DFT results

## Si0.68Mg0.32O1.68 glass
r²SCAN+rVV10 results
remark: a learned potential made the glass
density: 2.529 g/cm^3
modulus of elasticity in tension: 75.4 GPa
average cation CN: 4.16
mean bond length: 1.757 Å
ΔE_f: -2.96 eV per atom